bare Cu(111) vs. β-Si3N4(0001), σ(OH) = 6.0 nm⁻², σ(NH) = 6.0 nm⁻², initial uptake of tetrakis(ethylmethylamido)hafnium with no inhibitor, precursor at 10 Pa by transition-state theory on optB88-vdW//r²SCAN+rVV10 (no better than guessing on published processes) (remark: r2SCAN+rVV10 missed its lab check on sticking probabilities; first steps on ideal surfaces, not a film's selectivity; the slab has a lower form; this approach missed its lab check on selectivity; uptake on Cu(111) may be too high; uptake on hydroxylated Si3N4 may be too high) → log₁₀ of the uptake-rate ratio of Cu(111) to hydroxylated Si3N4 at 150 °C 0.0, log₁₀ of the uptake-rate ratio of Cu(111) to hydroxylated Si3N4 at 250 °C 0.0, log₁₀ of the uptake-rate ratio of Cu(111) to hydroxylated Si3N4 at 350 °C -0.3